Simulation summary

1. Al2C [P-3m1]: WC N(E) within ~0.2 eV of E$_{F}$ 0.148 states/eV per atom
2. rhombohedral Ta$_{2}$W$_{4}$Mo [R-3m, #166]: LDA N(E) within ~0.2 eV of E$_{F}$ 0.393 states/eV per atom
3. trigonal TaCr$_{2}$SiC$_{4}$ [P3m1, #156], pressure: 4.5 GPa: HSE06 N(E) within ~0.2 eV of E$_{F}$ 0.234 states/eV per atom, spin polarisation of the electronic states near the Fermi level -25.53 %, maximum spin magnetic moment on a single atom 2.140 Bohr magnetons
4. orthorhombic CoSi (cobalt monosilicide) [Immm, #71], shear strain of +3.38% between the [010] and [001] directions: vdW-DF3-opt1 N(E) within ~0.2 eV of E$_{F}$ 0.549 states/eV per atom, ⟨v$_{F}$⟩ 2.977 10⁵ m/s, ΔE vs. the undeformed cell 5.446 meV atom⁻¹, σ$_{shear}$ 4.468 GPa
5. tetragonal WAg$_{8}$ [I4/mmm, #139]: PBEsol N(E) within ~0.2 eV of E$_{F}$ 0.493 states/eV per atom
6. monoclinic Ti$_{2}$Pd$_{3}$ [C2/m, #12]: SOGGA N(E) within ~0.2 eV of E$_{F}$ 1.010 states/eV per atom
7. hexagonal ZrPd$_{2}$Mg [P6$_{3}$/mmc, #194]: LDA N(E) within ~0.2 eV of E$_{F}$ 0.638 states/eV per atom
8. MnRu2Bi [Fm-3m]: OFR2 N(E) within ~0.2 eV of E$_{F}$ 0.730 states/eV per atom, ⟨v$_{F}$⟩ 2.821 10⁵ m/s, spin polarisation of the electronic states near the Fermi level 90.99 %, maximum spin magnetic moment on a single atom 3.612 Bohr magnetons
9. tetragonal AgInSn$_{2}$ [P4/mmm, #123]: SCAN+rVV10 (remark: doubtful: it relaxed to a cell whose proportions differ from the given one's by over 8%) N(E) within ~0.2 eV of E$_{F}$ 0.358 states/eV per atom, ⟨v$_{F}$⟩ 10.62 10⁵ m/s
10. orthorhombic Co$_{4}$Pd [Immm, #71]: GAM N(E) within ~0.2 eV of E$_{F}$ 1.183 states/eV per atom, spin polarisation of the electronic states near the Fermi level -77.02 %, maximum spin magnetic moment on a single atom 1.971 Bohr magnetons
11. orthorhombic MoGa [Cmcm, #63]: PBEsol+SOC N(E) within ~0.2 eV of E$_{F}$ 0.831 states/eV per atom
12. trigonal ReFePd [P3m1, #156], in the ReFeNi lattice: HSE06 (remark: doubtful: a control may not isolate what it is meant to, or may not be quite as described) N(E) within ~0.2 eV of E$_{F}$ 0.626 states/eV per atom, ⟨v$_{F}$⟩ 5.393 10⁵ m/s